First-principles data

Task: estimate the DFT-r2SCAN result for Ba₃Rh₂Hg₂ (C2/m, #12).
Answer: nearest neighbours (Rh–Rh) 2.51 Å, nearest neighbours (Rh–Hg) 2.74 Å and nearest neighbours (Ba–Rh) 3.16 Å

Q: What does r2SCAN+U+rVV10 give for Ti₃PoCl₇ (P3m1, #156)?
A: The nearest neighbours (Ti–Cl) is 2.44 Å and the nearest neighbours (Ti–Po) is 2.82 Å.

Task: estimate the DFT-r2SCAN result for CaMg₂ (Fd3̄m, #227).
Answer: nearest neighbours (Mg–Mg) 3.11 Å and nearest neighbours (Ca–Mg) 3.64 Å

Q: What does r2SCAN+rVV10 give for FrP₇ (Pbcm, #57)?
A: The nearest neighbours (P–P) is 2.13 Å and the nearest neighbours (Fr–P) is 3.65 Å.

Q: What does r2SCAN+rVV10 give for CsK₂AcCl₆ (P2₁/c, #14)?
A: The nearest neighbours (Ac–Cl) is 2.84 Å, the nearest neighbours (K–Cl) is 3.07 Å and the nearest neighbours (Cs–Cl) is 3.26 Å.

Task: estimate the r2SCAN+rVV10 result for CsTlPaCl₆ (P3̄1c, #163).
Answer: nearest neighbours (Pa–Cl) 2.65 Å, nearest neighbours (Tl–Cl) 3.20 Å and nearest neighbours (Cs–Cl) 3.51 Å

Task: estimate the DFT-r2SCAN result for Ba₃Sb₂O₇ (I4/mmm, #139).
Answer: nearest neighbours (Sb–O) 2.09 Å and nearest neighbours (Ba–O) 2.62 Å

Q: What does r2SCAN+U give for RbNi4(PO4)3 (Pnnm)?
A: The nearest neighbours (P–O) is 1.50 Å, the nearest neighbours (Ni–O) is 1.96 Å and the nearest neighbours (Rb–O) is 2.79 Å.